Computed values

Calculations on Y2TaNbN4O2 [C2] with vdW-DF2 yield a cell volume per atom of 13.3 Å^3/atom.
Calculations on a neutral vacancy on the cobalt sublattice (next to 3 Al and 9 Co) in Co5Al [#189] (36-atom cell) with DFT-PBEsol yield an electronic density of states near the Fermi level (within about 0.4 eV) of 1.183 states/eV per atom, a near-E_F spin polarization of -52.13 % and a maximum site-projected spin moment of 1.503 μ_B.
With DFT-PBEsol, we obtain for the (001) surface plane of lutetium dodecaboride (LuB12) [#225] (11.1 Å film) an electronic density of states near the Fermi level (within about 0.2 eV) of 0.169 states/eV per atom.
Calculations on the (110) surface of Mn4Co3Ni [P4/mmm] (10.0 Å film) with DFT (r2SCAN) yield a nearest-neighbor distance averaged over all atoms of 2.454 Å, a vertical distance between the film's topmost and bottommost nuclei of 8.282 Å and a shortest nearest-neighbor distance of 2.413 Å.
With DFT-PBEsol, we obtain for the (001) surface plane of Ti2NbIn [#63] (9.4 Å film) a work function φ of 4.40 eV.
With HISS, we obtain for the (010) surface plane of Mg2ZnSi [#38] (7.8 Å film) (remark: doubtful: it includes the strain energy of another functional's geometry) a surface formation energy of 0.94 J/m².
With HSEsol, we obtain for Ti3Ni4 [R-3] an electronic density of states near the Fermi level (within about 0.4 eV) of 0.487 states/eV per atom.
Calculations on the (110) surface of CsHO [Pnma] (9.2 Å film) with hybrid DFT (HSE06) yield a surface formation energy of 0.11 J/m².
With vdW-DF-cx, we obtain for the (0001) surface plane of Mg3Ag2Ga4Al2 [#164] (12.2 Å film) an electronic density of states near the Fermi level (within about 0.2 eV) of 0.322 states/eV per atom.
Calculations on a neutral vacancy on the fluorine sublattice (2-fold site) in FrTl2F7 [#65] (30-atom cell) with hybrid DFT (HSE06) yield a computed largest eigenvalue gap in the neighborhood of the Fermi level of 3.621 eV and a computed HOMO-LUMO gap of 0.000 eV.
Calculations on antimony replacing bismuth in LaNiBi [#194] (1 in 12) with PET-MAD-S 1.6 (machine-learned potential) yield a substitution energy E_sub of -0.79 eV.
With PET-OMat-S (machine-learned potential), we obtain for iron replacing copper in Pd2Cu [#139] (1 in 9) a substitution energy E_sub of -0.28 eV.
Calculations on HfNb2VN4 [#156] with LAK yield an electronic density of states near the Fermi level (within about 0.4 eV) of 0.298 states/eV per atom.
With DFT (LDA), we obtain for a neutral palladium-on-titanium antisite defect (6-fold site) in Ti10PdSb5 [#5] (32-atom cell) an electronic density of states near the Fermi level (within about 0.4 eV) of 1.065 states/eV per atom.
With hybrid DFT (HSE06), we obtain for the (11-20) surface plane of Al2BPAs2 [#156] (9.4 Å film) (remark: doubtful: it includes the strain energy of another functional's geometry) a surface formation energy of 0.43 J/m².
With TASK, we obtain for a neutral vacancy on the copper sublattice in MgScPtCu [#216] (32-atom cell) an electronic density of states near the Fermi level (within about 0.4 eV) of 0.522 states/eV per atom.
Calculations on the (11-20) surface of CrV2MoN4 [P3m1] (4.1 Å film) with DFT-PBEsol yield a nearest-neighbor distance averaged over all atoms of 1.929 Å, a vertical distance between the film's topmost and bottommost nuclei of 2.661 Å and a shortest nearest-neighbor distance of 1.845 Å.
Calculations on hafnium replacing tantalum (next to 4 Mo and 4 Ta) in Ta7Mo [#2] (1 in 28) with hybrid DFT (HSE06) yield a substitution energy E_sub of 0.39 eV.
With DFT (r2SCAN), we obtain for a two-dimensional (2D) nanosheet of LuScS2Br2 [#25] (2 layers) (remark: doubtful) an ionization energy of 7.06 eV.
With hybrid DFT (HSE06), we obtain for the (11-20) surface plane of LuCuO2 [#166] (5.1 Å film) a computed minimum vertical band gap of 3.069 eV.
Calculations on a neutral Co vacancy in CoAl3 [P63/mmc] (32-atom cell) with hybrid DFT (HSE06) yield an electronic density of states near the Fermi level (within about 0.4 eV) of 0.194 states/eV per atom.
With hybrid DFT (HSE06), we obtain for the (100) surface of Cs2AgCuBr6 [I4/mmm] (11.1 Å film) a computed minimum vertical band gap of 1.043 eV.
Calculations on a two-dimensional (2D) nanosheet of NaTaBr6 [#12] (1 layer) with HSE06+D3 yield an electron affinity (EA) of 4.69 eV.
Calculations on Sr2Pd5Au5 [#47] with r²SCAN+SOC yield an electronic density of states near the Fermi level (within about 0.4 eV) of 0.436 states/eV per atom.